TaMnRuGa [F-43m] by r2SCAN -> Ga 4s orbital occupancy per atom 1.1, barycentre of the filled part of the Ga 4s band referenced to the Fermi energy -7.82 eV, Ga 4p orbital occupancy per atom 2.6, barycentre of the filled part of the Ga 4p band referenced to the Fermi energy -3.76 eV
Au3 Nb1 Pd12 [P4/mmm] by r2SCAN -> Nb 4d orbital occupancy per atom 3.9, barycentre of the filled part of the Nb 4d band referenced to the Fermi energy -3.33 eV, Pd 4d orbital occupancy per atom 9.3, barycentre of the filled part of the Pd 4d band referenced to the Fermi energy -2.55 eV, Au 5d orbital occupancy per atom 9.7, barycentre of the filled part of the Au 5d band referenced to the Fermi energy -3.97 eV
F6 Ga3 Na1 O2 [P-3m1] by r2SCAN -> Ga 4s orbital occupancy per atom 0.5, normalized first moment of the occupied Ga 4s projected density of states about the VBM -5.37 eV, Ga 4p orbital occupancy per atom 0.6, normalized first moment of the occupied Ga 4p projected density of states about the VBM -3.52 eV, O 2p orbital occupancy per atom 4.9, normalized first moment of the occupied O 2p projected density of states about the VBM -1.34 eV
Ir1 Rh3 Sc4 [I4/mmm] by r2SCAN -> Sc 3d orbital occupancy per atom 1.8, barycentre of the filled part of the Sc 3d band referenced to the Fermi energy -2.82 eV, Rh 4d orbital occupancy per atom 8.4, barycentre of the filled part of the Rh 4d band referenced to the Fermi energy -2.95 eV, Ir 5d orbital occupancy per atom 8.1, barycentre of the filled part of the Ir 5d band referenced to the Fermi energy -3.15 eV
F8 Sc2 Zn1 [C2/m] by r2SCAN -> Zn 3d orbital occupancy per atom 9.9, normalized first moment of the occupied Zn 3d projected density of states about the VBM -2.50 eV, Sc 3d orbital occupancy per atom 1.0, normalized first moment of the occupied Sc 3d projected density of states about the VBM -3.01 eV, F 2p orbital occupancy per atom 5.6, normalized first moment of the occupied F 2p projected density of states about the VBM -2.32 eV
Cu1 Nb3 Ru4 [I4/mmm] by r2SCAN -> Nb 4d orbital occupancy per atom 4.0, barycentre of the filled part of the Nb 4d band referenced to the Fermi energy -3.54 eV, Ru 4d orbital occupancy per atom 7.3, barycentre of the filled part of the Ru 4d band referenced to the Fermi energy -3.22 eV, Cu 3d orbital occupancy per atom 9.7, barycentre of the filled part of the Cu 3d band referenced to the Fermi energy -2.68 eV
Ge2 Pt7 Sn1 [I4/mmm] by r2SCAN -> Ge 4s orbital occupancy per atom 1.4, barycentre of the filled part of the Ge 4s band referenced to the Fermi energy -10.33 eV, Ge 4p orbital occupancy per atom 2.8, barycentre of the filled part of the Ge 4p band referenced to the Fermi energy -5.17 eV
Nb6 S8 Sn1 [P-3] by r2SCAN -> Sn 5s orbital occupancy per atom 1.9, barycentre of the filled part of the Sn 5s band referenced to the Fermi energy -7.04 eV, Sn 5p orbital occupancy per atom 1.8, Nb 4d orbital occupancy per atom 4.2, barycentre of the filled part of the Nb 4d band referenced to the Fermi energy -3.16 eV, S 3p orbital occupancy per atom 4.5
Rb8ThMo6O24 [C2/c] by r2SCAN -> Mo 4d orbital occupancy per atom 3.5, normalized first moment of the occupied Mo 4d projected density of states about the VBM -3.17 eV, O 2p orbital occupancy per atom 4.8, normalized first moment of the occupied O 2p projected density of states about the VBM -1.50 eV
Y3CBiN [P-3m1] by r2SCAN -> Y 4d orbital occupancy per atom 1.8, barycentre of the filled part of the Y 4d band referenced to the Fermi energy -2.38 eV, C 2p orbital occupancy per atom 3.3, barycentre of the filled part of the C 2p band referenced to the Fermi energy -0.91 eV, Bi 6s orbital occupancy per atom 1.7, barycentre of the filled part of the Bi 6s band referenced to the Fermi energy -11.15 eV
La5 N1 Sn3 [C2/m] by r2SCAN -> La 5d orbital occupancy per atom 1.9, barycentre of the filled part of the La 5d band referenced to the Fermi energy -1.70 eV, La 4f orbital occupancy per atom 0.2, barycentre of the filled part of the La 4f band referenced to the Fermi energy -1.25 eV, Sn 5s orbital occupancy per atom 1.4, barycentre of the filled part of the Sn 5s band referenced to the Fermi energy -6.67 eV
K2 Mo1 O6 U1 [I4/mmm] by r2SCAN+U -> K 3p orbital occupancy per atom 6.0, normalized first moment of the occupied K 3p projected density of states about the VBM -12.71 eV, U 6d orbital occupancy per atom 1.7, normalized first moment of the occupied U 6d projected density of states about the VBM -4.26 eV, U 5f orbital occupancy per atom 2.4, normalized first moment of the occupied U 5f projected density of states about the VBM -3.14 eV